RPBE on rescaled r²SCAN geometries run on NbAs (I4_1md), freestanding 2.95 nm thick membrane with (001) surface orientation, made, non-symmetric slab, 20 layers of atoms, niobium-terminated upper face decorated with ordered oxygen adatoms at an areal density of 8.3 nm⁻² finished: N(E_F) per atom of the conductor = 0.190 states/(eV atom)
rev-vdW-DF2 run on AlHCl2* → AlCl2* + H* on the Al-terminated D0₂₃ ZrAl3(110) surface finished: d(Al–H) at the transition state for the bond being cleaved = 3.12 Å, magnitude of the TS imaginary frequency with the slab atoms held fixed = 292 cm⁻¹, Q_ads^TS (Bader, net) = -1.39 e, zero-point energy contribution to the forward activation barrier = -0.06 eV
r²SCAN+rVV10 run on amorphous HfO2 with 6.7 OH per nm², surface O atom (bonded to H and Hf, and to Ti of the adsorbate; 0.3 Å below the adsorbate-free surface's top heavy atom) beside intact adsorbed Ti(OMe)4, coverage 0.84 per nm² (remark: one small patch, and a learned potential made the glass; a bond of the surface opens) finished: bond distance R(O–H) = 0.97 Å, bond distance R(O–Hf) = 2.18 Å, O(surface)-Ti(adsorbate) bond distance = 2.02 Å
PBEsol with a finer k-mesh on r²SCAN+rVV10 geometries run on ferroelectric Pca2_1 Hf0.5Zr0.5O2(001) film sandwiched between W(110) electrodes under short-circuit conditions, 8 cation planes thick, ordered alloy, bcc W strained to fit the film, abrupt single-domain model, polarization counted from cubic fluorite, with Zr in place of all the outermost cations at its top interface (remark: not checked against measurements) finished: energy per unit area for upward polarization relative to downward = -0.01 J m-2